At the DFT (PBE) level, Zr$_3$VO$_8$ (space group Pm$\bar{3}$m) shows a density of states within about 0.4 eV of the Fermi level of 0.214 states/eV per atom, a spin polarisation near the Fermi level of 98.93 % and a largest spin moment on one atom of 1.229 μB. According to r2SCAN+D3(BJ), W$_2$MoReS$_8$ (space group P$\bar{6}$m2) has a density of states within about 0.4 eV of the Fermi level of 0.206 states/eV per atom, a spin polarisation near the Fermi level of 44.25 % and a largest spin moment on one atom of 0.534 μB. At the DFT-LDA level, Ti2MoW3Al10 (space group P4mm) shows a density of states within about 0.4 eV of the Fermi level of 0.559 states/eV per atom. At the LAK level, AuCuSn$_2$ (space group P$\bar{3}$1m) shows a density of states within about 0.4 eV of the Fermi level of 0.297 states/eV per atom. At the DFT (PBE) level, Ta$_3$SbS$_{10}$ (space group P4mm) shows a density of states within about 0.4 eV of the Fermi level of 0.296 states/eV per atom. At the DFT (PBE) level, TiTaNbCo9 (space group P4mm) shows a density of states within about 0.4 eV of the Fermi level of 1.106 states/eV per atom. At the DFT-LDA level, Sn (space group Pm-3m) (at 0.5 GPa) shows a density of states within about 0.4 eV of the Fermi level of 0.550 states/eV per atom. According to GFN1-xTB (tight binding), WMo2ReSe8 (space group Pmm2) (+2% biaxial strain in the (010) plane) (remark: doubtful: it relaxed to a cell whose proportions differ from the given one's by over 8%) has a density of states within about 0.4 eV of the Fermi level of 0.250 states/eV per atom, an energy relative to the unstrained cell of 6.268 meV/atom and a mean in-plane stress, positive in tension of 2.687 GPa. At the DFT-LDA level, Mo$_4$S$_5$SeTe$_2$ (space group P3m1) (at a pressure of 2 GPa) (remark: doubtful) shows a density of states within about 0.4 eV of the Fermi level of 0.102 states/eV per atom. According to DFT (PBE), Ti$_3$Nb$_3$Al$_2$C$_4$ (space group P$\bar{3}$m1) has a density of states within about 0.4 eV of the Fermi level of 0.318 states/eV per atom. According to DFT (PBE), NaY2Zn8In (space group Pmm2) has a density of states within about 0.4 eV of the Fermi level of 0.486 states/eV per atom. According to DFT (PBE), CaMgPt6O8 (space group Pm-3) (+2% biaxial strain in the (110) plane) (remark: doubtful) has a density of states within about 0.4 eV of the Fermi level of 0.232 states/eV per atom. According to SCAN, Ta$_4$NbCr$_3$C$_4$ (space group Pm) (applied [001]–[010] shear of +5.4%) has a density of states within about 0.4 eV of the Fermi level of 0.521 states/eV per atom, an energy relative to the unstrained cell of 18.33 meV/atom and a shear stress of 8.866 GPa. At the optB88-vdW level, Mo$_2$V$_2$S$_7$Se (space group P3m1) shows a density of states within about 0.4 eV of the Fermi level of 0.292 states/eV per atom, a spin polarisation near the Fermi level of -16.30 % and a largest spin moment on one atom of 0.723 μB. According to DFT (PBE), W$_4$C$_3$Si$_5$ (space group Cm) has a density of states within about 0.4 eV of the Fermi level of 0.288 states/eV per atom. At the DFT (PBE) level, HfTi3Si4 (space group Pmmn) shows a density of states within about 0.4 eV of the Fermi level of 0.569 states/eV per atom. According to DFT-LDA, Nb$_2$W$_2$Se$_5$Te$_3$ (space group P3m1) ((0001)-plane biaxial strain: +1%) has a density of states within about 0.4 eV of the Fermi level of 0.424 states/eV per atom. According to r2SCAN meta-GGA, Nb$_2$Sn$_2$S$_3$Se$_5$ (space group P3m1) (remark: doubtful) has a density of states within about 0.4 eV of the Fermi level of 0.477 states/eV per atom. At the PBE+D3(BJ) level, TaMo$_3$S$_5$Te$_3$ (space group Pm) (-3.6% (001) biaxial strain, out-of-plane dimension fixed) shows a density of states within about 0.4 eV of the Fermi level of 0.278 states/eV per atom, an energy relative to the unstrained cell of 38.90 meV/atom and a mean in-plane stress, positive in tension of -9.318 GPa. According to DFT (PBEsol), Na$_9$Ga$_4$ (space group Cmcm) (cell parameters taken from Na$_9$Sn$_4$) has a density of states within about 0.4 eV of the Fermi level of 0.476 states/eV per atom. At the DFT (PBEsol) level, YTi$_4$Cu$_3$O$_{12}$ (space group Im$\bar{3}$) (-0.8% uniaxial strain parallel to [111]) shows a density of states within about 0.4 eV of the Fermi level of 0.343 states/eV per atom and a largest spin moment on one atom of 0.001 μB. At the DFT-LDA level, CoCuTe$_4$ (space group P2$_1$/c) (+3% (001) biaxial strain, out-of-plane dimension fixed) shows a density of states within about 0.4 eV of the Fermi level of 0.467 states/eV per atom, an energy relative to the unstrained cell of 25.75 meV/atom and a mean in-plane stress, positive in tension of 5.974 GPa. According to r2SCAN+rVV10, Ta$_2$WMoS$_8$ (space group Pmm2) ((010)-plane biaxial strain: -3%) has a density of states within about 0.4 eV of the Fermi level of 0.403 states/eV per atom. At the r2SCAN meta-GGA level, Pt5Pd3Si8 (space group Pm) (at 4.5 GPa) shows a density of states within about 0.4 eV of the Fermi level of 0.229 states/eV per atom.